substitutional As at the Al site 4.4 Å below the Al/Ir-terminated IrAl(110) surface by r²SCAN+rVV10 on rescaled rev-vdW-DF2 geometries (remark: the same calculation in rev-vdW-DF2 missed its lab check on pure metals) => substitution energy of As for Al (As referenced to gas-phase AsH3 minus 3/2 H2, Al to solid Al) 3.17 eV